When Mg2YAu2(100) in I4/mmm (thickness t = 4.0 Å) is calculated with DFT-r2SCAN, the work function is 3.69 eV.
We ran DFT-PBEsol on a (001) slab of VSiO3 (film thickness ~10 Å, plane indexed on the ordered lattice) (remark: not the ground state) and found that its maximum atom-resolved spin moment is 2.064 μB.
We ran r²SCAN+SOC on Y5InTe4(001) in I4/m (thickness t = 9.1 Å) and found that its work function is 3.13 eV.
We ran DFT-HSE06 on FeRh2Sn(100) in I4/mmm (thickness t = 6.1 Å) and found that its net spin moment is 1.04 μB/atom.
We ran DFT-r2SCAN on a (110) slab of Hf3MoRu2 (ca. 11 Å thick, outermost ruthenium exchanged for iron) and found that its electronic DOS in a window of about ±0.2 eV centered on the Fermi energy is 0.736 states/eV per atom, its DOS spin polarization near E_F is -26.17 % and its maximum atom-resolved spin moment is 2.592 μB.
When K2TiF5(100) in Immm (thickness t = 8.0 Å) is calculated with DFT-r2SCAN, the VBM depth below vacuum is 2.11 eV.
We ran MS-PBEl on Nb3S in Pm-3n and found that its electronic DOS in a window of about ±0.4 eV centered on the Fermi energy is 0.534 states/eV per atom.
We ran DFT-PBEsol on Pb incorporated on the Sn sublattice (6-fold site) in Sn3As2Se6 in P-3 (1 of 9 replaced) and found that its substitution energy is -0.20 eV.